First-principles data

W3MoSi2C6 in P3m1, neutral C vacancy (site 6 of 6), 48-atom cell, from the pure elements; r2SCAN+SOC (remark: doubtful: it includes the strain energy of another functional's geometry); defect formation enthalpy ΔH<sub>f</sub> 0.28 eV